First-principles data

## Ti2CrAu in P4/mmm
r2SCAN results
theoretical energy gap: 0.00 eV

## monoclinic Cu2In2Hf3Se8 in C2/m
HSE06 results
theoretical energy gap: 1.25 eV